According to LDA, the tetragonal (P42/nmc) phase of Hf₀.₅Zr₀.₅O₂ doped with La on 6.25% of cation sites, with 1.56% of the O sites vacant for charge compensation (in-plane lattice fixed to the polar phase's (001) plane at -2% biaxial strain, most stable orientation of this phase, one Hf₁₅Zr₁₅La₂O₆₃ special quasirandom structure) (remark: the same calculation in r2SCAN+rVV10 missed its lab check) has a mean static permittivity (at fixed strain) of 41.4, a static permittivity normal to the film (at fixed strain, with its fourfold axis in the film's plane) of 49.7, a lowest principal static permittivity (at fixed strain) of 23.3, a middle principal static permittivity (at fixed strain) of 47.6 and a highest principal static permittivity (at fixed strain) of 53.3.
At the r²SCAN on HSE06 geometries level, interstitial W in monoclinic HfO2 (space group P21/c) (charge -1, spin 1/2, about C1 symmetry, nucleus: Hf with 7 O at 2.04 to 2.23 Å, 5.24 Å from the atom with the most spin) shows a net spin on the atom (in its Voronoi cell) of 0.011 electrons.
According to r²SCAN with half a core hole, an O atom (of a hydroxyl; neighbours Zn at 1.92 Å (which has 4 O), Zn at 2.01 Å (4 O), In at 2.45 Å (6 O); H at 0.988 Å; 0.99 Å from the defect) at interstitial H (charge +1; as a hydroxyl; nearest metals Zn at 2.3 Å, Zn at 2.5 Å, Ga at 2.5 Å, In at 2.9 Å and Ga at 3.0 Å) in amorphous In-Ga-Zn oxide (In:Ga:Zn = 1:1:2) (1 eV broadening, energy scale calibrated to ZnO's measured peak) (remark: such values missed their lab check; a learned potential made the glass) has an onset of the O K-edge absorption (where the cross-section reaches 0.25 Mb) of 534.01 eV, a centroid of the O K-edge absorption (over 528 to 548 eV) of 540.18 eV, a peak energy of the O K-edge absorption (1st of 2 peaks) of 540.3 eV and a peak energy of the O K-edge absorption (2nd of 2 peaks) of 546.5 eV.
At the PBEsol (partly with r²SCAN force constants) + T-matrix and Boltzmann transport level, Sr on the Si site (Sr_{Si}) in 3C-silicon carbide (charge state +2, 2 unpaired electrons, free-carrier scattering neglected, defect concentration 1 × 10²⁰ cm⁻³) (remark: the same calculation in r2SCAN missed its lab check on dopants that give free carriers; the defect's scattering is probably a little low; leaves out scattering by the defect's spin or reorientation; may not be converged in the phonon mesh; from a small supercell, whose images affect the defect strongly) shows a lattice thermal conductivity at 300 K (free paths limited by boundaries to 20 nm) of 27.4 W/(m K), a lattice thermal conductivity at 300 K (free paths limited by boundaries to 100 nm) of 56.7 W/(m K) and a lattice thermal conductivity at 300 K (free paths limited by boundaries to 1000 nm) of 85.3 W/(m K).
At the r²SCAN+rVV10 on r²SCAN geometries level, an extra Al atom in amorphous SiBCN with 8% H (mean over cells' lowest sites) (remark: not checked against measurements; the glass is a bond-switching model; the guest binds to a flaw of the glass in some cells; a charge between them is left out, as it didn't stay on the guest; inside a band) shows a transition level above valence band (+3/+1) of -0.04 eV.
At the r2SCAN level, interstitial Cl in wurtzite AlN (space group P63mc) shows a Bader charge of the Cl atom (defect charge +1) of -0.34 e and a Bader charge of the Cl atom (defect charge -1) of -1.02 e.
According to B3LYP-D4/C-PCM with no outer waters, the dication [Zr(NO₃)(OH)(H₂O)₅]²⁺ in water (dodecahedral, singlet, ligand bound by 2 O; ligand, in any protonation state: nitrate) has a highest harmonic wavenumber of 3814 cm-1.
At the r²SCAN+rVV10 level, HNMe2 adsorbed on a free monolayer of MoS2, with one top S in 16 missing (molecular adsorption, coverage 0.72 nm⁻²) (remark: not checked against measurements) shows an adsorption energy (negative if bound) of -0.39 eV.
According to ωB97M-V/SMD//B3LYP-D4, the aqueous cleavage of the Si-C bond of Si(OH)3-CH=CH2 (a cluster model of a low-k film, as made or after a plasma) by OH⁻ (with 3 extra explicit water molecules and 1 M etchant, via an associative route) (remark: this method missed its lab check) has an electronic energy of the reactant complex relative to the separated reactants of -80.4 kJ/mol, an electronic energy of the first transition state relative to the separated reactants (Si-O forms) of -27.7 kJ/mol, an electronic energy of the intermediate relative to the separated reactants (adduct) of -55.8 kJ/mol, an electronic energy of the second transition state relative to the separated reactants (Si-C breaks and H transfer) of 26.9 kJ/mol and an electronic energy of the product complex relative to the separated reactants of -166.0 kJ/mol.
At the LC-ωPBE-D3(BJ)/SMD//B3LYP-D4 level, ethylenediamine-mediated hydrolysis of the Ge–Si linkage in the SiGe model compound GeH₂(SiH₃)-SiH₃ under aqueous conditions (direct mechanism with no adduct intermediate, 3 additional explicit waters, etchant concentration 1 mol/L) (remark: this method missed its lab check; no saddle was found, so a constrained structure stands in for it) shows a Gibbs energy of the first transition state relative to the separated reactants (Ge-O forms and Ge-Si breaks, 25 °C) of 151.1 kJ/mol.
According to HSE06+D3(BJ)//r²SCAN+rVV10, a 6-atom Ta cluster on bare MgO(100) (unreacted with the surface) (remark: the same calculation in r2SCAN+rVV10 missed its lab check; the flat form isn't level) has an energy of the heaped or upright form less the flat-lying form of -1.63 eV.
According to scalar-relativistic r²SCAN, an isolated system of one neutral beryllium atom and one neutral cobalt atom (lowest-energy electronic state found) has a highest occupied orbital energy (0.35 Å apart) of -3.16 eV, a highest occupied orbital energy (0.4 Å apart) of -3.16 eV, a highest occupied orbital energy (0.45 Å apart) of -3.18 eV, a highest occupied orbital energy (0.5 Å apart) of -3.22 eV, a highest occupied orbital energy (0.6 Å apart) of -3.29 eV and a highest occupied orbital energy (0.7 Å apart) of -3.41 eV.
According to TASK, half-Heusler MgAuSn (space group F-43m) (remark: not checked against measurements) has a product ρλ of resistivity and mean free path (constant mean free path) of 12.0 ×10⁻¹⁶ Ω m².
According to PBE0-D3(BJ)//ωB97X-D3(BJ), ion-pair production in the gas phase (e + RuO₂(OH) → RuO₂⁺ + OH⁻ + e) (remark: not checked against measurements) has a thermochemical threshold energy at 0 K of 11.57 eV.
At the r²SCAN+rVV10 level, a surface Mo atom (bonded to 10 Mo, and to Cl of the adsorbate; level with the adsorbate-free surface's top heavy atom; one of 6 alike) beside reacted SOCl2 (split into S (on Mo), O (on Mo) and 2 × Cl (on Mo)) on adsorbate-free Mo(110) (θ = 0.89 nm⁻²) (remark: other products may be lower) shows a shortest bond length Mo-Mo of 2.61 Å, a longest bond length Mo-Mo of 3.17 Å and a bond length Mo-Cl (to the adsorbate) of 2.56 Å.
According to HISS, a threefold-coordinated Si atom (Si_2O≡Si•) near the interface of La-doped HfO₂/SiO₂ on Si(001) (0.4 Å from the bottom SiO₂/Si(001) interface (interface 4), on the Si side) (remark: one site in one model; one charge is only metastable; the same calculation in HSE06 failed its lab check) has a transition level above valence band of Si (0/-1) of 1.51 eV.